We ran vdW-DF2 on Cl* on clean ZrN(100) (θ = 0.73 nm⁻²) and found that its shortest bond from adsorbate Cl to surface Zr is 2.53 Å.
We ran r²SCAN+rVV10 on WCl6/hydroxylated m-ZrO2(-111), bridging OH density 4.5 nm⁻² (molecularly adsorbed at 0.75 per nm²) (remark: at best metastable, as a reacted form is lower in r2SCAN+rVV10; a bond of the surface opens) and found that its shortest bond from adsorbate Cl to surface Zr is 2.68 Å, its shortest bond from adsorbate W to surface O is 1.77 Å, its shortest hydrogen bond (O-H···Cl, from the surface's H to the acceptor) is 2.07 Å and its largest change in W-Cl bond length on adsorption is 0.334 Å.